Simulation summary

LAK on r2SCAN geometries predicts that an O atom (bonded to 1 Ga and 2 Zn; 2.85 Å from the defect) at interstitial H (charge +1; as a hydroxyl; nearest metals Zn at 2.3 Å, Zn at 2.4 Å, Zn at 2.5 Å, In at 2.5 Å and In at 2.7 Å) in InGaZnO4 in the amorphous phase (remark: such values missed their lab check; a learned potential made the glass) has a ¹⁷O C_Q of -4.31 MHz.